1. monoclinic Ag9Cu3Sn4 [Pm, No. 6], Pb-for-Sn substitution (Pb_Sn) (site 4 of 4), 1 out of 8: SCAN+rVV10 (remark: doubtful) electronic DOS in a window of about ±0.4 eV centered on the Fermi energy 0.282 states/eV per atom
2. tetragonal KNa2NiO2 [I4/mmm, No. 139], Fe-for-Ni substitution (Fe_Ni), 1 out of 5: DFT (r2SCAN) (remark: doubtful: two programs disagree under PBEsol) electronic DOS in a window of about ±0.4 eV centered on the Fermi energy 0.087 states/eV per atom
3. orthorhombic TiRh2Au6 [Immm, No. 71]: DFT (PBEsol) enthalpy of formation -0.1 eV atom⁻¹
4. RaHN [I4mm], C substituting for N, 1 in 8: DFT (PBEsol) (remark: doubtful: the cell isn't fully relaxed) net spin magnetisation per cell 1 μ_B, max. atomic spin moment m_s 0.327 μ_B